Ba2Ni2Ga3 (C2/m) was studied in DFT (r2SCAN), where its average volume of barium atoms by Bader partitioning equals 27.5 Å^3, its average volume of nickel atoms by Bader partitioning equals 17.6 Å^3 and its average volume of gallium atoms by Bader partitioning equals 20.7 Å^3.
Ni5Pd2Pt5 (C2/m) was studied in DFT (r2SCAN), where its average volume of nickel atoms by Bader partitioning equals 10.2 Å^3, its average volume of palladium atoms by Bader partitioning equals 14.4 Å^3 and its average volume of platinum atoms by Bader partitioning equals 16.4 Å^3.
Within DFT (r2SCAN), CuMgInF6 (P42nm, #102) is found to have an average volume of copper atoms by Bader partitioning of 12.4 Å^3, an average volume of magnesium atoms by Bader partitioning of 4.6 Å^3, an average volume of indium atoms by Bader partitioning of 11.4 Å^3 and an average volume of fluorine atoms by Bader partitioning of 14.3 Å^3.
C4H14N2O10Te2V2 (P-1) was studied in r2SCAN+U+rVV10, where its average volume of nitrogen atoms by Bader partitioning equals 13.0 Å^3, its average volume of hydrogen atoms by Bader partitioning equals 4.5 Å^3, its average volume of vanadium atoms by Bader partitioning equals 7.5 Å^3, its average volume of carbon atoms by Bader partitioning equals 7.8 Å^3, its average volume of oxygen atoms by Bader partitioning equals 16.0 Å^3 and its average volume of tellurium atoms by Bader partitioning equals 17.0 Å^3.
BaZn2Ga2 (I4/mmm, #139) was studied in DFT (r2SCAN), where its average volume of barium atoms by Bader partitioning equals 26.1 Å^3, its average volume of zinc atoms by Bader partitioning equals 19.1 Å^3 and its average volume of gallium atoms by Bader partitioning equals 22.6 Å^3.
Within r2SCAN+rVV10, Cs3Sn2I9 (P-3m1) is found to have an average volume of cesium atoms by Bader partitioning of 41.8 Å^3, an average volume of tin atoms by Bader partitioning of 20.4 Å^3 and an average volume of iodine atoms by Bader partitioning of 49.8 Å^3.
KNdTe2 (R-3m, #166) was studied in r2SCAN+rVV10, where its average volume of potassium atoms by Bader partitioning equals 22.3 Å^3, its average volume of neodymium atoms by Bader partitioning equals 21.6 Å^3 and its average volume of tellurium atoms by Bader partitioning equals 51.8 Å^3.
Within r2SCAN+rVV10, NbH10C4OS2Cl3 (P1) is found to have an average volume of niobium atoms by Bader partitioning of 11.3 Å^3, an average volume of hydrogen atoms by Bader partitioning of 6.1 Å^3, an average volume of carbon atoms by Bader partitioning of 9.7 Å^3, an average volume of oxygen atoms by Bader partitioning of 19.4 Å^3, an average volume of sulfur atoms by Bader partitioning of 21.7 Å^3 and an average volume of chlorine atoms by Bader partitioning of 31.6 Å^3.